Calculated properties

HSE run on nitrided SiO2 on the polar faces of 4H-SiC, added C atom (bonded to 4 C at 1.63 to 1.69 Å; 5.8 Å into the 4H-SiC from the interface at the Si face (0001) of 4H-SiC) at C on Si's site (charge 0; 5.8 Å into the 4H-SiC from the interface at the Si face (0001) of 4H-SiC) in a stack (remark: one small model of the interface) finished: C IAO charge (ground state) = 0.09 e